Simulation summary

1. orthorhombic MgZn₄S₃Te₂ (space group Imm2, #44), under uniaxial strain of -2% in the [100] direction: rev-vdW-DF2 computed minimum vertical band gap 0.871 eV
2. trigonal InGaAlN₃ (space group P3m1, #156): BLYP computed minimum vertical band gap 0.919 eV
3. rhombohedral BAl₆Sb₆As (space group R3m, #160): B3LYP computed minimum vertical band gap 0.731 eV
4. monoclinic Cu₂HgGeS₂Se₂ (space group C2, #5): r2SCAN0 computed minimum vertical band gap 1.744 eV
5. tetragonal RbMgCsF₄ (space group I4mm, #107): HSE12 computed minimum vertical band gap 9.039 eV
6. monoclinic LuAsS₂ (space group Cm, #8): HSE06 computed minimum vertical band gap 1.942 eV
7. SrHN (space group Cmcm): PBEsol computed minimum vertical band gap 1.178 eV
8. tetragonal CdZn₂SSe₂ (space group I-4m2, #119), lattice parameters set to MgZn₂SSe₂ values: PBEsol+D3 computed minimum vertical band gap 1.359 eV
9. CaSc2ZrO6 (space group R3), at 7.5 GPa: mTASK computed minimum vertical band gap 6.145 eV
10. monoclinic Na₂YBiTe₄ (space group P2/m, #10), +2% biaxial strain parallel to (100), zero out-of-plane strain: GW (G0W0@r2SCAN) computed minimum vertical band gap 2.228 eV
11. rhombohedral SrIn₂P₂ (space group R-3m, #166): CAM-B3LYP computed minimum vertical band gap 3.116 eV
12. trigonal Sn₃SeS₅ (space group P3m1, #156): HSE06+D3(BJ) computed minimum vertical band gap 2.155 eV